Simulation summary

compound & space group & system & method & remark & ionization energy [eV] \\
\hline
In2TeS & - & sheet & hybrid DFT (HSE06) & doubtful & 6.12 \\
Ga5As4Sb & Imm2 & (100) surface, film thickness 8.2 Å & DFT-PBEsol & - & 4.89 \\
α-LiGaO2 & R-3m & (11-20) surface, 4.4 Å film & WC & - & 5.47 \\
magnesium tetrahydroaluminate (MgAl2H8) & - & sheet & DFT-PBE & - & 7.74 \\
rock-salt MgSe & Fm-3m & (001) surface, 10.9 Å film & DFT-PBEsol & - & 5.41 \\
Pb2SSe & P4/nmm & (100) surface, 4.3 Å film & DFT (r2SCAN) & - & 4.97 \\
bismuth selenochloride (BiSeCl) & Pnma & (001) surface, film thickness 11.7 Å & DFT (LDA) & - & 6.27 \\
Mg2Hg2ZnTe5 & Cm & (010) surface, 6.8 Å film & WC & - & 5.24 \\